Calculated properties

With r²SCAN+rVV10, we obtain for an Al atom (bonded to 3 C, and to O of the surface) of intact adsorbed AlMe3 on bare monoclinic HfO2(-111) (coverage 0.76 per nm²) a shortest Al–C bond of 1.96 Å, a maximum Al–C bond length of 2.10 Å, a bond length between adsorbate Al and surface O of 1.79 Å and a vertical offset Δz from the highest non-H atom of the pre-adsorption surface of 1.7 Å.